DFT results

Task: estimate the PET-OMat-S (machine-learned potential) result for layered NiLiO2 (+0.8% (0001) biaxial strain).
Answer: energy relative to the unstrained cell 0.984 meV/atom and mean in-plane stress, positive in tension 2.236 GPa

Q: What does rev-vdW-DF2 give for a nanosheet of BO2N (in-plane uniaxial ε = -1%, ⊥ shortest lattice translation)?
A: The energy relative to the unstrained cell is 0.727 meV/atom and the uniaxial stress, positive in tension is -1.429 N/m.

Task: estimate the PBE result for Ag2LiCl2Br [P3m1] (+3% biaxial strain in the (0001) plane).
Answer: energy relative to the unstrained cell 3.923 meV/atom and mean in-plane stress, positive in tension 0.903 GPa

Task: estimate the CHGNet 0.3.0+D3(BJ) (machine-learned potential) result for rhombohedral Bi2TeI [R-3m] (-0.75% (0001) biaxial strain).
Answer: energy relative to the unstrained cell 0.174 meV/atom and mean in-plane stress, positive in tension -0.115 GPa

Q: What does PET-OMat-S (machine-learned potential) give for Nb2AlC MAX phase [P63/mmc] (-2% biaxial strain in the (11-20) plane)?
A: The energy relative to the unstrained cell is 12.44 meV/atom and the mean in-plane stress, positive in tension is -6.906 GPa.

Q: What does optB88-vdW give for rhombohedral PbSnSi6 [R3m] (-1.5% (0001) biaxial strain)?
A: The energy relative to the unstrained cell is 5.395 meV/atom and the mean in-plane stress, positive in tension is -2.449 GPa.

Q: What does PET-MAD-S 1.6 (machine-learned potential) give for monoclinic Sn2Ge3Te5 [Cm] ((001) biaxial strain, ε_∥ = +2.4%, ε_⊥ = 0)?
A: The energy relative to the unstrained cell is 8.631 meV/atom and the mean in-plane stress, positive in tension is 1.760 GPa.

Task: estimate the r²SCAN result for HfZrTi2O8 [P422] (-4.5% uniaxial strain along [110]).
Answer: energy relative to the unstrained cell 13.71 meV/atom and uniaxial stress, positive in tension -9.191 GPa

Task: estimate the PBE result for a nanosheet of Sn4Se3STe4 (under an in-plane biaxial strain of +1%) (remark: doubtful).
Answer: energy relative to the unstrained cell 1.635 meV/atom

Q: What does GFN1-xTB (tight binding) give for monoclinic Sn5Si7 [Cm] (+1% (001) biaxial strain)?
A: The energy relative to the unstrained cell is 1.739 meV/atom and the mean in-plane stress, positive in tension is 1.118 GPa.

Task: estimate the rigid-ion Morse (force field) result for tetragonal Zr2SrBaO6 [P4/mmm] (+1% (001) biaxial strain).
Answer: energy relative to the unstrained cell 3.788 meV/atom and mean in-plane stress, positive in tension 4.053 GPa

Q: What does PBEsol give for WMo2N3 [P-6m2] (-3% uniaxial strain along [0001], other dimensions held) (remark: doubtful)?
A: The energy relative to the unstrained cell is 25.18 meV/atom.

Q: What does PBE+D3(BJ) give for rutile MgF2 (-1% (001) biaxial strain)?
A: The energy relative to the unstrained cell is 1.737 meV/atom and the mean in-plane stress, positive in tension is -1.888 GPa.

Q: What does EAM (force field) give for B2 ZrCu ((111) biaxial strain, ε_∥ = +3%, ε_⊥ = 0)?
A: The energy relative to the unstrained cell is 25.19 meV/atom and the mean in-plane stress, positive in tension is 7.531 GPa.

Q: What does PET-OMat-S (machine-learned potential) give for orthorhombic Ni4CoMn3 [Cmmm] ((001) biaxial strain, ε_∥ = +1.6%, ε_⊥ = 0)?
A: The energy relative to the unstrained cell is 6.495 meV/atom and the mean in-plane stress, positive in tension is 5.404 GPa.

Task: estimate the RPBE result for GeSi3 [P3m1] (+2.4% biaxial strain in the (0001) plane, other dimensions held).
Answer: energy relative to the unstrained cell 15.07 meV/atom and mean in-plane stress, positive in tension 4.407 GPa

Q: What does SevenNet-0 (machine-learned potential) give for tetragonal Sn2ZrBa3O9 [P4/mmm] ((001) biaxial strain, ε_∥ = +2.4%, ε_⊥ = 0)?
A: The energy relative to the unstrained cell is 16.95 meV/atom and the mean in-plane stress, positive in tension is 7.133 GPa.

Task: estimate the Stillinger-Weber (force field) result for rhombohedral CdHgSTe [R3m] (-0.75% (10-10) biaxial strain).
Answer: energy relative to the unstrained cell 0.877 meV/atom and mean in-plane stress, positive in tension -0.656 GPa

Task: estimate the EAM (force field) result for cubic Fe [Fm-3m] (+0.8% (001) biaxial strain).
Answer: energy relative to the unstrained cell 0.370 meV/atom and mean in-plane stress, positive in tension 0.586 GPa

Q: What does PET-MAD-S 1.6 (machine-learned potential) give for orthorhombic RuGe2 [Cmce] (+1% (001) biaxial strain)?
A: The energy relative to the unstrained cell is 1.598 meV/atom and the mean in-plane stress, positive in tension is 1.614 GPa.

Task: estimate the LDA result for rhombohedral GeS [R3m] ((0001) biaxial strain, ε_∥ = +1.5%, ε_⊥ = 0).
Answer: energy relative to the unstrained cell 4.093 meV/atom and mean in-plane stress, positive in tension 2.386 GPa

Task: estimate the PBEsol result for tetragonal SnPbBa2O6 [P4/mmm] (-1% (001) biaxial strain).
Answer: energy relative to the unstrained cell 2.941 meV/atom and mean in-plane stress, positive in tension -3.054 GPa

Task: estimate the PET-OMat-S+D3(BJ) (machine-learned potential) result for monoclinic Mo3WS5Se3 [Pm] (+3% uniaxial strain parallel to [010]).
Answer: energy relative to the unstrained cell 8.850 meV/atom and uniaxial stress, positive in tension 4.979 GPa

Q: What does PBE give for tetragonal InKClBr [P4mm] (-1% (100) biaxial strain)?
A: The energy relative to the unstrained cell is 0.940 meV/atom and the mean in-plane stress, positive in tension is -0.518 GPa.

Task: estimate the EAM (force field) result for rhombohedral Mo4W2TaTi [R-3m] (-0.5% (0001) biaxial strain).
Answer: energy relative to the unstrained cell 1.105 meV/atom and mean in-plane stress, positive in tension -2.158 GPa

Q: What does PET-MAD-S 1.6 (machine-learned potential) give for hexagonal PtScMgSi [P6_3mc] (-3% uniaxial strain parallel to [1-100])?
A: The energy relative to the unstrained cell is 7.963 meV/atom and the uniaxial stress, positive in tension is -4.958 GPa.

Task: estimate the r2SCAN+SOC result for sphalerite-type CdTe (+1% uniaxial strain parallel to [111]).
Answer: energy relative to the unstrained cell 0.568 meV/atom and uniaxial stress, positive in tension 0.514 GPa

Task: estimate the PET-MAD-S 1.6 (machine-learned potential) result for TiTa2Si6 [C222] (+1.6% uniaxial strain along [100]).
Answer: energy relative to the unstrained cell 3.153 meV/atom and uniaxial stress, positive in tension 4.527 GPa

Q: What does PW91 give for ZnGeN2 [R3m] (+1.6% biaxial strain in the (0001) plane, other dimensions held)?
A: The energy relative to the unstrained cell is 6.760 meV/atom and the mean in-plane stress, positive in tension is 5.369 GPa.

Task: estimate the LAK result for a nanosheet of MoSeTe (under an in-plane biaxial strain of +0.5%).
Answer: energy relative to the unstrained cell 0.624 meV/atom and mean in-plane stress, positive in tension 0.578 N/m

Q: What does PBE+D3(BJ) give for CdI2-type SnSe2 (-1.5% (0001) biaxial strain)?
A: The energy relative to the unstrained cell is 4.233 meV/atom and the mean in-plane stress, positive in tension is -1.805 GPa.

Task: estimate the MACE-MPA-0 (machine-learned potential) result for tetragonal FeMnSr2O6 [P4/mmm] (+1.6% (100) biaxial strain).
Answer: energy relative to the unstrained cell 5.010 meV/atom and mean in-plane stress, positive in tension 4.122 GPa